At the r2SCAN + Boltzmann transport level, CoYGe₂ (space group Cmcm, no. 63) (remark: this method missed its lab check) shows an electron mean free path λ along a at 295 K, from the ρλ product and the phonon-limited resistivity of 6.66 nm, a λ_b at 295 K, electron mean free path from (ρλ)_b/ρ_ph,b of 6.10 nm, an EMFP at 295 K, ∥ c (ρλ product / phonon-limited resistivity) of 6.68 nm, a λ_e along a (current-weighted, T = 295 K) of 7.04 nm, a current-weighted electron mean free path along the b axis at 295 K of 6.47 nm and a current-weighted average electronic mean free path in the c direction at 295 K of 6.85 nm.
According to PBEsol + Boltzmann transport, CaAg2 (space group Imma) (remark: the same calculation in r2SCAN missed its lab check) has an electron mean free path λ along a at 295 K, from the ρλ product and the phonon-limited resistivity of 21.9 nm, a λ_b at 295 K, electron mean free path from (ρλ)_b/ρ_ph,b of 18.7 nm, an EMFP at 295 K, ∥ c (ρλ product / phonon-limited resistivity) of 20.3 nm, a λ_e along a (current-weighted, T = 295 K) of 22.8 nm, a current-weighted electron mean free path along the b axis at 295 K of 20.3 nm and a current-weighted average electronic mean free path in the c direction at 295 K of 20.9 nm.